DFT results

## InGaZnO4 (amorphous, quench rate = 270 K/ps), O atom (bonded to 1 In, 1 Ga and 1 Zn; 3.83 Å from the defect) at an O vacancy holding one H (charge -1; as H on metal; the missing O was bonded to 2 In, 1 Ga and 1 Zn; nearest metals Zn at 1.8 Å, In at 1.8 Å, Ga at 1.9 Å, In at 2.7 Å and Ga at 3.3 Å)
LAK on r²SCAN geometries results
remark: such values missed their lab check; a learned potential made the glass; it may ionize in a larger cell; metals trap two of the electrons, and in HSE06 such forms are almost never as stable as charge +1; includes a lasting rearrangement of the glass
oxygen-17 quadrupolar coupling C_Q: -3.24 MHz